formula & space group & functional & ΔE$_f$ [eV per atom] \\
\hline
Fe3Co3Pd2Ni4 & Cm & SevenNet-l3i5 (machine-learned potential) & 0.11 \\
ScGaAlN3 & P3m1 & LDA & -1.38 \\
La$_2$FeScO$_6$ & P4/mmm & PBEsol & -2.92 \\
Hf$_2$TiN$_2$O & I4/mmm & PBEsol & -2.12 \\